Calculated properties

Task: estimate the r2SCAN+rVV10 result for the (10-14) surface of TlNbI3Br3 (space group No. 146).
Answer: surface energy 0.1 J/m²

Task: estimate the r2SCAN result for the (011) surface of HfTaPt4 (space group No. 38).
Answer: surface energy 2.0 J/m²

Q: What does r2SCAN give for the (100) surface of FeSi-type PtGa?
A: The surface energy is 1.1 J/m².

Task: estimate the r2SCAN result for the (102) surface of Cd3ZnS4 (space group No. 121).
Answer: surface energy 0.5 J/m²

Q: What does r2SCAN give for the (103) surface of CdGaAlSiAs4 (space group I-4)?
A: The surface energy is 0.8 J/m².

Q: What does r2SCAN give for the (11-20) surface of Ca6La6ScGa12Hf6SbO48 (space group No. 148)?
A: The surface energy is 1.4 J/m².

Q: What does r2SCAN+rVV10 give for the (11-20) surface of Pb4TeF6 (space group No. 166)?
A: The surface energy is 0.4 J/m².

Task: estimate the r2SCAN result for the (110) surface of Li5NbO5 (space group No. 12).
Answer: surface energy 0.7 J/m²

Q: What does PBEsol give for the (001) surface of TiNiPb (space group No. 115) (NM calculation)?
A: The surface energy is 1.7 J/m².

Q: What does r2SCAN+rVV10 give for the (21-30) surface of KAu3SnSi2Te6 (space group P312)?
A: The surface energy is 0.3 J/m².

Q: What does PBEsol give for the (11-22) surface of Li3Pd2Be13 (space group No. 187)?
A: The surface energy is 2.1 J/m².

Q: What does r2SCAN+rVV10 give for the (11-20) surface of BaGeF6 (space group No. 166)?
A: The surface energy is 0.4 J/m².

Task: estimate the r2SCAN result for the (001) surface of Fe2CoAl (space group No. 71).
Answer: surface energy 2.3 J/m²

Task: estimate the r2SCAN result for the (100) surface of K2ZnSiS4 (space group No. 15).
Answer: surface energy 0.1 J/m²

Task: estimate the r2SCAN result for the (0001) surface of Ga6ON5 (space group No. 160) (remark: may be polar).
Answer: surface energy 0.7 J/m²

Task: estimate the r2SCAN result for the (111) surface of NaRuO2 (space group C2/m).
Answer: surface energy 1.0 J/m²